First-principles data

amorphous Ga-Zn mixed oxide with a molar Ga-to-Zn ratio of 5:1, H atom (of a hydroxyl; nearest O at 1.009 and 1.55 Å; its O has Ga at 2.03 Å (which has 5 O), Zn at 2.09 Å (5 O), Ga at 2.10 Å (4 O)) at interstitial H (charge -1; as a hydroxyl; nearest metals Ga at 2.3 Å, Ga at 2.4 Å, Ga at 2.4 Å, Zn at 2.7 Å and Ga at 3.1 Å) | HSE06 on r2SCAN geometries (remark: such values missed their lab check, which had only other elements; a learned potential made the glass; metals trap two of the electrons; includes a lasting rearrangement of the glass) | quadrupolar coupling C_Q(²H): 0.172 MHz | quadrupolar asymmetry: 0.14
amorphous In-Ga mixed oxide with a molar In-to-Ga ratio of 3:1, H atom (of a hydroxyl; nearest O at 0.975 and 2.14 Å; its O has In at 2.15 Å (which has 5 O), In at 2.34 Å (6 O), In at 2.37 Å (6 O)) at interstitial H (charge -1; as a hydroxyl; nearest metals In at 2.5 Å, In at 2.5 Å, In at 2.8 Å, In at 3.0 Å and In at 3.3 Å) | HSE06 on r2SCAN geometries (remark: such values missed their lab check, which had only other elements; a learned potential made the glass; it may ionize in a larger cell; metals trap two of the electrons, and in HSE06 such forms are almost never as stable as charge +1; includes a lasting rearrangement of the glass) | quadrupolar coupling C_Q(²H): 0.274 MHz | quadrupolar asymmetry: 0.01
amorphous In-Ga oxide (In:Ga = 1:5), H atom (neighbours Ga at 1.72 Å (which has 3 O), In at 1.96 Å (5 O); nearest O at 2.59 and 2.69 Å) at an O vacancy holding one H (charge -1; as H on metal; the missing O was bonded to 1 In and 2 Ga; nearest metals In at 1.9 Å, Ga at 2.0 Å, Ga at 2.8 Å, Ga at 3.5 Å and Ga at 3.6 Å) | r²SCAN (remark: such values missed their lab check, which had only other elements; a learned potential made the glass; it may ionize in a larger cell; metals trap two of the electrons, and in HSE06 such forms are almost never as stable as charge +1) | quadrupolar coupling C_Q(²H): 0.068 MHz | quadrupolar asymmetry: 0.09
non-crystalline In–Ga–Zn oxide with [In]:[Ga]:[Zn] = 1:2:1, H atom (of a hydroxyl; nearest O at 0.983 and 1.79 Å; its O has Zn at 2.06 Å (which has 4 O), In at 2.20 Å (6 O), In at 2.32 Å (6 O)) at interstitial H (charge +1; as a hydroxyl; nearest metals Zn at 2.4 Å, Ga at 2.4 Å, In at 2.6 Å, In at 2.6 Å and In at 2.7 Å) | LAK on r2SCAN geometries (remark: such values missed their lab check, which had only other elements; a learned potential made the glass) | quadrupolar coupling C_Q(²H): 0.234 MHz | quadrupolar asymmetry: 0.02
non-crystalline In–Ga–Zn oxide with [In]:[Ga]:[Zn] = 1:4:1, H atom (of a hydroxyl; nearest O at 0.984 and 1.55 Å; its O has Ga at 1.92 Å (which has 5 O), Zn at 2.17 Å (5 O), Zn at 2.31 Å (5 O)) at interstitial H (charge -1; as a hydroxyl; nearest metals Ga at 2.5 Å, Zn at 2.5 Å, Ga at 2.5 Å, Ga at 2.5 Å and Ga at 2.7 Å) | r²SCAN (remark: such values missed their lab check, which had only other elements; a learned potential made the glass; metals trap two of the electrons, and in HSE06 such forms are almost never as stable as charge +1; includes a lasting rearrangement of the glass) | quadrupolar coupling C_Q(²H): 0.217 MHz | quadrupolar asymmetry: 0.04
amorphous In-Zn oxide (In:Zn = 5:1), H atom (neighbours In at 1.77 Å (which has 4 O), In at 1.97 Å (5 O); nearest O at 2.61 and 2.70 Å) at an O vacancy holding one H (charge -1; as H on metal; the missing O was bonded to 3 In; nearest metals In at 1.9 Å, In at 2.0 Å, In at 3.4 Å, In at 3.5 Å and Zn at 3.5 Å) | r²SCAN (remark: such values missed their lab check, which had only other elements; a learned potential made the glass; it may ionize in a larger cell; metals trap two of the electrons, and in HSE06 such forms are almost never as stable as charge +1) | quadrupolar coupling C_Q(²H): 0.077 MHz | quadrupolar asymmetry: 0.13
amorphous Ga-Zn mixed oxide with a molar Ga-to-Zn ratio of 1:5, H atom (neighbours Ga at 1.59 Å (which has 3 O), Zn at 1.96 Å (4 O); nearest O at 2.42 and 2.55 Å) at an O vacancy holding one H (charge -1; as H on metal; the missing O was bonded to 1 Ga and 3 Zn; nearest metals Ga at 1.7 Å, Zn at 1.8 Å, Zn at 2.3 Å, Zn at 2.6 Å and Zn at 3.1 Å) | r²SCAN (remark: such values missed their lab check, which had only other elements; a learned potential made the glass; it may ionize in a larger cell; metals trap two of the electrons, and in HSE06 such forms are almost never as stable as charge +1) | quadrupolar coupling C_Q(²H): 0.075 MHz | quadrupolar asymmetry: 0.10
non-crystalline In–Ga–Zn oxide with [In]:[Ga]:[Zn] = 4:1:1, H atom (neighbours In at 1.85 Å (which has 5 O), In at 1.97 Å (5 O); nearest O at 2.46 and 2.50 Å) at an O vacancy with one H 3.7 Å away (charge -1; as H on metal; the missing O was bonded to 4 In; the metals nearest to the vacant site are Ga at 1.7 Å, In at 1.7 Å, In at 1.8 Å, In at 3.2 Å and Zn at 3.6 Å) | HSE06 on r2SCAN geometries (remark: such values missed their lab check, which had only other elements; a learned potential made the glass; it may ionize in a larger cell; metals trap two of the electrons, and in HSE06 such forms are almost never as stable as charge +1) | quadrupolar coupling C_Q(²H): 0.063 MHz | quadrupolar asymmetry: 0.06
amorphous In-Ga-Zn oxide (In:Ga:Zn = 2:1:3), H atom (neighbours In at 1.79 Å (which has 4 O), In at 2.31 Å (5 O); nearest O at 2.43 and 2.63 Å) at an O vacancy holding one H (charge +1; as H on metal; the missing O was bonded to 3 In and 1 Zn; nearest metals In at 2.0 Å, Zn at 2.3 Å, In at 2.4 Å, In at 2.5 Å and Zn at 2.8 Å) | HSE06 on r2SCAN geometries (remark: such values missed their lab check, which had only other elements; a learned potential made the glass) | quadrupolar coupling C_Q(²H): 0.047 MHz | quadrupolar asymmetry: 0.22
amorphous Ga-Zn mixed oxide with a molar Ga-to-Zn ratio of 1:2, H atom (neighbours Ga at 1.68 Å (which has 3 O), Zn at 1.94 Å (3 O); nearest O at 2.84 and 2.88 Å) at an O vacancy holding one H (charge +1; as H on metal; the missing O was bonded to 1 Ga and 2 Zn; nearest metals Ga at 1.8 Å, Zn at 1.9 Å, Zn at 2.4 Å, Zn at 3.3 Å and Zn at 3.4 Å) | LAK on r2SCAN geometries (remark: such values missed their lab check, which had only other elements; a learned potential made the glass) | quadrupolar coupling C_Q(²H): 0.071 MHz | quadrupolar asymmetry: 0.04